First-principles data

## SnHgRb₂ in #63
r2SCAN results
ΔH_f: -0.32 eV atom⁻¹

## FeBiCaO₄ in #29
r2SCAN+U results
ΔH_f: -2.03 eV atom⁻¹

## AgNi3Fe2O4(BO3)2 in P2/m
r2SCAN+U results
ΔH_f: -1.64 eV atom⁻¹

## Al₂Co₂Si₃ in #2
r2SCAN results
ΔH_f: -0.31 eV atom⁻¹

## RuAs₄ in #23, spin-paired calculation
r2SCAN+rVV10 results
ΔH_f: -0.16 eV atom⁻¹

## In2MoO6 in P21/c, no spin
r2SCAN results
ΔH_f: -1.91 eV atom⁻¹

## Sb2F5 in C2
r2SCAN+rVV10 results
ΔH_f: -2.38 eV atom⁻¹

## VIn₂MgLi₂O₆ in #12
r2SCAN+U results
ΔH_f: -2.18 eV atom⁻¹

## Ti₂CrO₆ in #136
r2SCAN+U results
ΔH_f: -2.84 eV atom⁻¹

## VRu₂O₇ in #13
r2SCAN+rVV10 results
ΔH_f: -1.61 eV atom⁻¹

## NiCr2ZrO6 in P2/c
r2SCAN+U results
ΔH_f: -2.53 eV atom⁻¹

## CrGaFe₂O₆ in #146
r2SCAN+U results
ΔH_f: -1.97 eV atom⁻¹